First-principles data

DFT-PBEsol predicts that a 2D sheet of SeTeW (biaxial in-plane strain ε = +2%) (remark: doubtful) has an E_vac − E_CBM of 4.13 eV. DFT (LDA) gives Cd7Se8Zn [P3m1] a me* of 0.04 m0.